Computed values

Crystal & Space group & Functional & Remark & Result \\
\hline
strontium magnesium oxide SrMgO2 & P4/nmm, #129 & GGA-PBEsol & doubtful & hole mass (harmonic mean over directions) 1.425 m_e \\
ZnNaSeH & R-3m, #166 & r²SCAN & - & hole mass (harmonic mean over directions) 0.648 m_e \\
lanthanum nickel antimonide LaNiSb & F-43m, #216 & LDA & - & hole mass (harmonic mean over directions) 0.263 m_e; shear modulus (Hill average) 41.86 GPa; Young's modulus (Hill average) 109.7 GPa; elastic constant C11 211.9 GPa; elastic constant C12 38.17 GPa \\
NaNbO2 & R3m & GGA-PBEsol & - & hole mass (harmonic mean over directions) 0.665 m_e; shear modulus (Hill average) 97.28 GPa; Young's modulus (Hill average) 241.6 GPa; elastic constant C11 379.0 GPa; elastic constant C12 108.0 GPa \\
SnGeSi2O8 & C2/m, #12 & GGA-PBEsol & - & hole mass (harmonic mean over directions) 1.309 m_e; shear modulus (Hill average) 145.5 GPa; Young's modulus (Hill average) 365.7 GPa; Poisson's ratio (Hill average) 0.257; longitudinal speed of sound in a polycrystal 8.897 km/s \\
LaGa6AlN8 & P-42m & r²SCAN & - & hole mass (harmonic mean over directions) 1.275 m_e \\
AgMg2GaTe4 & I-42m & GGA-PBEsol & - & hole mass (harmonic mean over directions) 0.293 m_e; shear modulus (Hill average) 13.75 GPa; Young's modulus (Hill average) 37.15 GPa; elastic constant C11 53.29 GPa; elastic constant C12 36.43 GPa \\
scandium gallium aluminum nitride ScGa3Al4N8 & P3m1, #156 & mTASK & - & hole mass (harmonic mean over directions) 0.794 m_e \\